DFT results

Ni₂CoCl₆ [P3̄1m] by PBE => largest site-resolved magnetic moment 2.51 μ_B, magnetic polarization J 0.00 T, FM stabilisation energy against the most favourable competing order 0.0 meV per magnetic atom
MnRuOs [Amm2], double counting: fixed, kelvin: 600 by PBEsol+DMFT at 600 K with a fixed double counting => share of the density of states projected onto magnetic ions at the poorer gap edge in dynamical mean-field theory (0 if there is no gap or a wide band sets it) 0.0 %
Cs3MnI5 [I4/mcm] by r²SCAN+U => ΔHf -1.51 eV per atom
LaAl2(BO3)3 [P321] by r²SCAN => ΔHf -3.06 eV per atom
BaGaSiH [P3̄m1] by DD-RSH-CAM with spin-orbit coupling => calculated Eg 0.12 eV
KSrMo₂O₆ [F4̄3m] by r²SCAN+U => calculated Eg 0.31 eV
spherocobaltite (CoCO₃) by r²SCAN+U => largest site-resolved magnetic moment 2.64 μ_B, magnetic polarization J 0.00 T, FM stabilisation energy against the most favourable competing order -6 meV per magnetic atom; vs observed: saturation magnetisation 0.0603 T (in the basal plane, spontaneous weak ferromagnetic moment of canted antiferromagnet, not sublattice saturation)
CsCl-type CsH [Pm3̄m] by DD-RSH-CAM with spin-orbit coupling => calculated Eg 4.86 eV; vs observed: CsH (Fm-3m): band gap 4.4 eV (at zero pressure)
Na2Ca3V2F12 [C2/m] by r²SCAN+U => mass density 3.16 g/cc
Rb(ClO4)He [F-43m] by r²SCAN => ΔHf -0.61 eV per atom
VCo₃B₂ [P6/mmm] by PBE => net spin moment 0.00 μB/atom
K2PtBi2 [Cmcm] by r²SCANh => net spin moment 0.00 μB/atom